Computed values

compound; symmetry; system; functional; net moment [μB per atom]
wüstite (iron(II) oxide); -; -; PBE; 2.00
monoclinic Co6BP; C2; -; PBE; 0.79
tetragonal Fe13Ni3; P4/mmm; -; PBEsol; 2.12
cubic LiCaTiH6; F-43m; in the unit cell of LiSrTiH6; LDA; 0.11
hexagonal FePtNi2; P-6m2; uniaxial strain ∥ [1-100]: +2.4%; LDA; 1.03
hexagonal LaNiAs; P6_3/mmc; -; PBE; 0.00
CdMn2P2O10; Fddd; -; PBE+U; 0.40
trigonal Ti2VS4Se2; P3m1; (0001)-plane biaxial strain: -3%, cell clamped out of plane; LDA; 0.00
Ni9Pt2Pd; P4/mmm; -; LDA; 0.59
tetragonal Sr2TiVO6; P4/mmm; +1.6% equibiaxial strain in (100); PBE; 0.10
monoclinic H4FeNiO4; P2/m; -; optB86b-vdW; 0.60
orthorhombic Nb3Co4Si7; Cmcm; -; PBE; 0.00